How well do first-principles methods describe hexagonal Bi2Ge2Te5 (P-3m1)?

Density: calculated: r²SCAN+rVV10 7.126 g/cm³; rev-vdW-DF2 7.09 g/cm³; r²SCAN+D4 7.08 g/cm³; vdW-DF-cx 7.3 g/cm³; vdW-DF3-opt2 7.1 g/cm³ | expt.: 7.17 g/cm³ (trigonal, 293 K, from X-ray cell); 7.28 g/cm³ (trigonal, 87 K, from X-ray cell)
Lattice constant a: calculated: r²SCAN+rVV10 4.301 Å | expt.: 4.281 Å (trigonal, 87 K); 4.299 Å (trigonal, XRD)
Lattice constant c: calculated: r²SCAN+rVV10 17.48 Å | expt.: 17.366 Å (trigonal, 293 K); 17.265 Å (trigonal, 87 K)